Calculated properties

crystal, case, method, remark, result
bare Ru(0001), "reaction MoO2Cl2 → MoOCl2* + O* at a full inhibitor layer of butylphosphonic acid (bound by BuPO3H2 → PC4H10O3* + ½ H2; 5.7 per nm²), 1.57 nm² cell", optB88-vdW//r2SCAN+rVV10, "not checked against measurements; includes a rearrangement of the surface; other bonds change too; the inhibitors move aside, over an unknown barrier; the reference layer relaxed to a lower form", "reaction energy to the adsorbed products, relative to the separated reactants -0.34 eV"
C₂H₅(ads) → C₂H₄(ads) + H(ads) on the Mo(111) surface, -, rev-vdW-DF2, not checked against measurements, ΔE_rxn (species adsorbed separately) -0.38 eV
Si(100)-(2×1):H with one H per dimer atom, "reaction Si-H* + MoOF4 → Si-F* + MoHOF3, 1.18 nm² surface unit cell", HSE06-D3(BJ)//r2SCAN+rVV10, not checked against measurements, "reaction energy to the adsorbed products, relative to the separated reactants -0.44 eV; ΔEr for non-interacting reactants going to non-interacting products 0.08 eV; desorption energy E_des of the gas-phase product 0.53 eV"
a-SiO₂ slab with 4.1 surface OH per nm², "reaction O-H* + Hf(NEtMe)4 → O-Hf(NEtMe)3* + HNEtMe (with further changes of bonds; Hf(NEtMe)4 = tetrakis(ethylmethylamido)hafnium), 1.45 nm² surface unit cell", optB88-vdW//r2SCAN+rVV10, not checked against measurements; one patch of a glass that a learned potential made; other bonds change too; the slab has a lower form, "reaction energy to the adsorbed products, relative to the separated reactants -3.72 eV; ΔEr for non-interacting reactants going to non-interacting products -2.23 eV; desorption energy E_des of the gas-phase product 1.49 eV"
the reaction CHCHCHCH* → CHCHCH* + CH* on Al-terminated θ-CuAl2(001), -, rev-vdW-DF2, not checked against measurements, ΔE_rxn (species adsorbed separately) -0.60 eV
H-terminated Si₀.₅Ge₀.₅(100)-(2×1) with one H per dimer atom, "etch step (*Ge)2(*SiH)GeH + Br(g) → (*Ge)2(*SiH)Ge• + HBr(g) (Br• taking H), 1.22 nm² supercell", r2SCAN+rVV10, not checked against measurements; one random arrangement of the alloy; without the halogen atom's spin-orbit coupling, ΣE(isolated products) − ΣE(isolated reactants) -0.83 eV; reaction energy from separated reactants to adsorbed products -1.11 eV
decomposition of adsorbed Rh(CO)₃ to adsorbed Rh(CO)₂ and adsorbed CO on the Rh(111) surface, -, optB88-vdW//rev-vdW-DF2, this method puts whole depositions too far uphill, ΔE_rxn (species adsorbed separately) -0.15 eV